crystal & system & method & remark & result \\
\hline
α-cristobalite SiO2(101) surface with a coverage of 4.9 F/nm² & etch step (*O)2SiF2 + COF2(g) → (*O)SiF3 + *OCOF (COF2 breaking the Si-O back bond; once the site has reacted with 1 HF), periodic slab with a lateral area of 1.63 nm² & RPBE//r2SCAN+rVV10 & r2SCAN+rVV10 missed its lab check on barriers & activation barrier (from the adsorbed state) 2.24 eV; transition-state energy (relative to the separated reactants) 2.45 eV; reverse barrier 1.74 eV; overall barrier (largest rise from any state to a later one) 2.45 eV \\
otherwise chlorine-terminated Si(001) 2x1 surface & reaction H2Se(g) → SeH* + H* (dissociative adsorption) at the two atoms of one dimer (bare Si and bare Si), 2.36 nm² slab cell & rev-vdW-DF2//r2SCAN+rVV10 & r2SCAN+rVV10 missed its lab check on barriers & activation barrier (from the adsorbed state) 0.16 eV; transition-state energy (relative to the separated reactants) -1.02 eV; reverse barrier 1.65 eV \\